Calculated properties

GGA-PBEsol predicts that the band of the torsion of OH bonded to Si (mixed with the bend of OH bonded to Al; one mode per cell) at the reacting site before the step Al-O-H* + Hf(NMe2)4 → Al-O-Hf(NMe2)3* + HNMe2 (earlier: AlMe3 monomer binds at O-H and loses Me as CH4, then H2O replaces the grafted group's Me with OH, releasing CH4 (twice)) on α-cristobalite SiO2(101) with 4.9 single silanols per nm² (1.6 nm² cell) (remark: not checked against measurements; rough, from few k-points) has a total in-plane IR intensity per cell (both components added) of 76 km/mol.